compound; symmetry; theory; result
Co₇Ge₄ (cobalt germanide); P-6m2; r²SCAN; "mean Bader atomic volume of cobalt 11.2 Å3; mean Bader atomic volume of germanium 14.1 Å3"
MgHfGa₆ intermetallic; P4/mmm; r²SCAN; "reflectance at 450 nm 70 %; reflectance at 550 nm 73 %; reflectance at 633 nm 74 %; reflectance at 650 nm 74 %"
FeV₂S₄ (iron vanadium sulfide); P1; r²SCAN; "electron effective mass at 23° from the b axis 1.7 m0; electron m* at 11° relative to [1−11] 5.0 m0; effective electron mass at 21° to the a* axis 11 m0"
HfIr₂Pd intermetallic; P4/mmm; r²SCAN; "nearest-neighbour Hf–Ir distance 2.79 Å; nearest-neighbour Ir–Pd distance 2.79 Å"